DFT results

Vac_Al (q = 0) in Al1 C3 Hf4 [P63/mmc, no. 194] (Al-rich) was studied in r2SCAN meta-GGA, where its E_f equals 2.95 eV.
Cu3AsS4 [I-42m] was studied in r²SCAN+rVV10, where its density ρ equals 4.57 g/cm^3, its energy above the lowest-energy combination of other phases equals 24 meV/atom, its cohesive energy per atom equals 3.76 eV/atom and its electronic DOS g(EF) equals 0.03 per eV per atom. Measurements on it find a density of 4.4 g/cm³ (luzonite, specific gravity of mineral).